DFT results

Cr3Si (space group Pm-3n) was studied in revPBE+SOC, where its density of states N(E) averaged over approximately E_F ± 0.4 eV equals 0.708 states/eV per atom.
Within r2SCAN, a silver dopant on a gold site (AgAu) (site 2 of 3) in Au₃Cu₃Sn₅Bi (space group No. 156) (16.7% Ag-doped) is found to have a density of states N(E) averaged over approximately E_F ± 0.4 eV of 0.356 states/eV per atom.
Within PBE, an oxygen dopant on a nitrogen site (ON) in ScHfCN (space group No. 160) (14.3% O-doped) (remark: doubtful: the average over energy may be far from the value at the Fermi level itself, and can even change the other way) is found to have a density of states N(E) averaged over approximately E_F ± 0.4 eV of 0.101 states/eV per atom.
Ca₃Zn₆As₃Bi₂P (space group No. 157) was studied in PBE, where its density of states N(E) averaged over approximately E_F ± 0.4 eV equals 0.047 states/eV per atom and its enthalpy of mixing ΔH_mix from the P3m1 end members CaZn₂AsBi and CaZn₂AsP equals 4.055 meV per atom.